When an adsorbed W monomer on Au(111) stretched biaxially by 3% is calculated with r²SCAN+rVV10 (remark: this method missed its lab check on metal adatoms; the adatom is metastable, as it's lower once it enters or rearranges the surface), the adsorption energy relative to the free atom (negative = bound) is -3.523 eV.

We ran RPBE on an antimony adatom on platinum (100) (remark: not checked against measurements) and found that its adsorption energy relative to the free atom (negative = bound) is -5.010 eV.

When one B adatom on a single-layer h-BN sheet is calculated with HSE06+D3(BJ)//r²SCAN+rVV10 (remark: not checked against measurements), the adsorption energy relative to the free atom (negative = bound) is -0.616 eV.

We ran r²SCAN+rVV10 on a single W adatom on the Ru(0001) surface alloy with 25 at.% Sb in the outermost layer (remark: this method missed its lab check on metal adatoms; the adatom is metastable, as it's lower once it enters or rearranges the surface; the program warned about an electronic state; the slab's magnetism may be an artefact; the added element's arrangement is assumed) and found that its adsorption energy relative to the free atom (negative = bound) is -5.766 eV.